First-principles data

Formula  Symmetry  System  Theory  Result  measured
CO2  No. 46  -  optB86b-vdW  ρ 1.92 g/cm^3; signed distance to the hull of all other phases (positive above) 271 meV atom⁻¹  CO2 (cubic, Pa-3): density = 1.56 g/cm³ (194 K)
MnNaSe2  No. 227  -  DFT-r2SCAN  ρ 4.63 g/cm^3; signed distance to the hull of all other phases (positive above) 26 meV atom⁻¹; cohesive energy 3.32 eV atom⁻¹; D(EF) 0.54 per eV per atom  -
Li3Ga3Ge2Si  P-4m2  -  DFT-r2SCAN  ρ 4.31 g/cm^3; signed distance to the hull of all other phases (positive above) 5 meV atom⁻¹; cohesive energy 3.15 eV atom⁻¹  -
CuRu  No. 10  non-spin-polarized  DFT-r2SCAN  ρ 10.84 g/cm^3; cohesive energy 5.04 eV atom⁻¹; D(EF) 0.61 per eV per atom  -
GaPd7Mn13  No. 44  -  DFT-r2SCAN  ρ 8.21 g/cm^3; signed distance to the hull of all other phases (positive above) 22 meV atom⁻¹; cohesive energy 3.87 eV atom⁻¹; D(EF) 0.53 per eV per atom  -
CoF3  No. 15  -  r2SCAN+U  ρ 4.01 g/cm^3  CoF3 (phase not stated): density = 3.88 g/cm³ (hexagonal crystals)
Cs2LiGaI6  Imm2  -  r2SCAN+rVV10  ρ 4.23 g/cm^3; cohesive energy 2.68 eV atom⁻¹  -
BeFeSi  No. 43  -  DFT-r2SCAN  ρ 5.38 g/cm^3; signed distance to the hull of all other phases (positive above) -12 meV atom⁻¹; cohesive energy 4.65 eV atom⁻¹  BeFeSi (Γ): density = 5.13 g/cm³